First-principles data

r2SCAN+rVV10 predicts that La2ThC2 [No. 164] has a heat of formation of -0.32 eV per atom.
DFT-r2SCAN predicts that Sr2Nb2O7 [Cmc21] has a heat of formation of -3.20 eV per atom.
r2SCAN+rVV10 gives TlLaS2 [No. 166] a heat of formation of -1.74 eV per atom.
DFT-r2SCAN gives ZnThN2 [P3m1] a heat of formation of -1.02 eV per atom.
r2SCAN+rVV10 predicts that Tl3InCl4 [No. 221] has a heat of formation of -1.11 eV per atom.
DFT-r2SCAN gives LiZnTa4O12 [No. 65] a heat of formation of -2.74 eV per atom.
DFT-r2SCAN gives Cu5Hg2Ga5Cl24 [No. 3] (no spin) a heat of formation of -1.01 eV per atom.
DFT-r2SCAN gives Pt3Cu2Ga [No. 12] a heat of formation of -0.21 eV per atom.
r2SCAN+U gives NaBa2MoO6 [No. 225] a heat of formation of -2.43 eV per atom.
DFT-r2SCAN predicts that KLi5Nb6O12 [No. 157] has a heat of formation of -2.54 eV per atom.
DFT-r2SCAN gives TaO(AsO4) [No. 85] a heat of formation of -2.21 eV per atom.
DFT-r2SCAN gives CaTm2S4 [No. 74] a heat of formation of -2.41 eV per atom.
DFT-PBE predicts that CsSrNi4As4 [P4/mmm] has a heat of formation of -0.52 eV per atom.
DFT-r2SCAN gives Rh2BeSi [No. 4] a heat of formation of -0.71 eV per atom.
r2SCAN+rVV10 gives Li4Sc5Po6Te4 [No. 12] a heat of formation of -1.19 eV per atom.
DFT-r2SCAN predicts that TiNiPt2 [No. 63] has a heat of formation of -0.82 eV per atom.
DFT-r2SCAN predicts that CuBeGaCl6 [No. 9] has a heat of formation of -1.26 eV per atom.
r2SCAN+rVV10 gives AlVO4 [R32] a heat of formation of -2.77 eV per atom.
r2SCAN+rVV10 predicts that KAcTe2 [No. 166] has a heat of formation of -1.76 eV per atom.
DFT-PBE predicts that Co5Ir3P4 [No. 215] has a heat of formation of -0.50 eV per atom.
DFT-r2SCAN predicts that C5H3O4 [No. 14] has a heat of formation of -0.73 eV per atom.
DFT-r2SCAN predicts that CsBaRh4Ge4 [Cmmm] has a heat of formation of -0.63 eV per atom.
DFT-r2SCAN gives D019 YMg3 [P63/mmc] a heat of formation of -0.09 eV per atom.
DFT-r2SCAN gives BaNiSi [No. 62] a heat of formation of -0.52 eV per atom.
DFT-r2SCAN predicts that PdPtCu [No. 10] has a heat of formation of -0.12 eV per atom.
optB86b-vdW gives AcCBr [C2/m] a heat of formation of -1.09 eV per atom.
DFT-r2SCAN gives KErBr4 [No. 13] a heat of formation of -2.09 eV per atom.
DFT-r2SCAN gives Ba2Rh5B4 [No. 69] a heat of formation of -0.54 eV per atom.
DFT-r2SCAN gives RhSbP [No. 14] a heat of formation of -0.62 eV per atom.
DFT-r2SCAN gives La2N [No. 166] a heat of formation of -1.01 eV per atom.
DFT-r2SCAN predicts that LaPdGe [No. 44] has a heat of formation of -1.01 eV per atom.
DFT-r2SCAN gives Ca3MgV2O9 [C2/c] a heat of formation of -3.01 eV per atom.